Calculated properties

AgMgY2 (P4/mmm, tetragonal), (110) face, 5.2 Å thick; HISS; workfunction: 3.53 eV
Au3Si2Sr (P-1, triclinic), Ga_Si (6-fold site), 1/8 substitution; BLYP (remark: doubtful: it includes the strain energy of another functional's geometry); substitution energy: -0.44 eV
AsCaCu (P-62m, hexagonal); HSE06 hybrid DFT; theoretical minimum direct band gap: 0.315 eV
CuTa5W4 (P4/mmm, tetragonal), (110) face, 6.8 Å thick; SOGGA; theoretical energy gap: 0.00 eV